Simulation summary

Formula, Case, Functional, Remark, "Bottom of the ALD process temperature window, scan of 50–400 °C [°C]", "Atomic layer deposition window, upper temperature (scanned 50–400 °C) [°C]"
"thermal (plasma-free) ALD of Ru on Ru(0001), RuOF4 + Si2H6 chemistry", "doses: 10 Pa for 2 s then 100 Pa for 10 s, with 5 s purges", a mean-field microkinetic model on RPBE//rev-vdW-DF2 (worse than guessing on published processes), this model missed its lab check; some by-products' volatility is assumed, 325, 400